First-principles data

r2SCAN predicts that CsCl-type YTl in Pm-3m has an energy of formation of -0.46 eV per atom. r2SCAN gives Gd2Y3P4 in C2/m an energy of formation of -1.63 eV per atom. r2SCAN predicts that BeF₂ in I4̄ has an energy of formation of -3.45 eV per atom. In the lab, BeF2 (phase not stated) shows a formation enthalpy of -1027.4 kJ/mol (298 K). r2SCAN gives Cu₂S in Fm3̄m an energy of formation of -0.12 eV per atom. In experiments on Cu2S (chalcocite, P21/c), the formation enthalpy is -79.5 kJ/mol (298.15 K). r2SCAN+rVV10 gives NaLaS2 in R3m an energy of formation of -2.06 eV per atom. r2SCAN+U+rVV10 gives Co2TeO6 in P42/mnm an energy of formation of -1.18 eV per atom. PBE predicts that CCrMn₂ in Pnma has an energy of formation of -0.08 eV per atom. HSE06 predicts that Cu2TiO3 in C2/m has an energy of formation of -1.81 eV per atom.